First-principles data

formula, case, method, remark, average interatomic distance in the bonds that stretch [Å]
"otherwise clean Si(001)-2×1, with its top layer of Ge", "band of the Si-H stretch of SiH bonded to two Ge and Si (one mode per cell) at the reacting site after the step SiH2* → SiH* + H* (bridging neighbouring atoms of two dimers in one row (Ge and Ge)), 2.4 nm² cell", rev-vdW-DF2, the product may have lower forms, 1.524